BaSiO3 [I-4]
functional: r2SCAN
net spin moment: 0.0 μB/atom

BaCrSe3 [P21/c]
functional: r2SCAN+rVV10
remark: the magnetic order is undecided
net spin moment: 0.6 μB/atom

Ba5C2Mn6P6 [Cm]
functional: r2SCAN
volume: 23 A^3/atom

F2O11Te4 [C2/c]
functional: r2SCAN
density ρ: 6.08 g/cm³
E_hull (compound itself excluded from the hull): 15 meV per atom
cohesive energy of the solid: 3.56 eV/atom